Computed values

bixbyite yttria, point defect Cu_Y, charge +1, spin 1/2, on the Y site with 6 O at a mean 2.28 Å, about C1 symmetry, nucleus: Y with 6 O at 2.21 to 2.44 Å, 2.33 Å from the atom with the most spin
functional: PBEsol on HSE06 geometries
remark: hardly checked against measurements for such a metal; the isotropic part lacks core polarization
isotropic hyperfine constant a of yttrium-89: 5.38 MHz
anisotropic ⁸⁹Y hyperfine parameter b (A∥ = a + 2b): 0.10 MHz

monoclinic hafnia (space group P2_1/c), nearest-neighbor Ti_Hf–Y_Hf pair, charge 0, spin 1/2, about C1 symmetry, nucleus: Y with 7 O at 2.15 to 2.46 Å, part of the defect, 4.54 Å from the atom with the most spin
functional: hybrid DFT (HSE06)
remark: a lower, rearranged state exists; the isotropic part lacks core polarization
isotropic hyperfine constant a of yttrium-89: -6.48 MHz
anisotropic ⁸⁹Y hyperfine parameter b (A∥ = a + 2b): -1.49 MHz

HfZrO4 (space group Pc), Y on Zr's site, polar orthorhombic phase, Hf and Zr in alternate (001) planes, charge +1, spin 1, about C1 symmetry, nucleus: Y with 8 O at 2.14 to 3.04 Å, part of the defect, 2.38 Å from the atom with the most spin
functional: PBEsol on HSE06 geometries
remark: a lower, rearranged state exists; the isotropic part lacks core polarization
isotropic hyperfine constant a of yttrium-89: 1.53 MHz
anisotropic ⁸⁹Y hyperfine parameter b (A∥ = a + 2b): -0.23 MHz

hexagonal germania, point defect Y_Ge, charge +1, spin 1, about C1 symmetry, nucleus: Y with 7 O at 2.01 to 2.87 Å, part of the defect, 3.27 Å from the atom with the most spin
functional: hybrid DFT (HSE06)
remark: a lower, rearranged state exists; the ground state is unsure; the isotropic part lacks core polarization
isotropic hyperfine constant a of yttrium-89: 2.79 MHz
anisotropic ⁸⁹Y hyperfine parameter b (A∥ = a + 2b): 0.06 MHz

hexagonal La2O3 (space group P-3m1), Si on La's site next to Y on La's site, charge 0, spin 1/2, about Cs symmetry, nucleus: Y with 7 O at 2.19 to 2.96 Å and 1 Si at 3.19 Å, part of the defect and with the most spin
functional: hybrid DFT (HSE06)
remark: this charge is never the stable one; the isotropic part lacks core polarization
isotropic hyperfine constant a of yttrium-89: -17.3 MHz
anisotropic ⁸⁹Y hyperfine parameter b (A∥ = a + 2b): -0.97 MHz

monoclinic ZrO2 (space group P21/c), Ti on Zr's site next to Y on Zr's site, charge 0, spin 1/2, about C1 symmetry, nucleus: Y with 7 O at 2.16 to 2.47 Å, part of the defect, 4.61 Å from the atom with the most spin
functional: hybrid DFT (HSE06)
remark: a lower, rearranged state exists; the isotropic part lacks core polarization
isotropic hyperfine constant a of yttrium-89: -4.66 MHz
anisotropic ⁸⁹Y hyperfine parameter b (A∥ = a + 2b): -1.08 MHz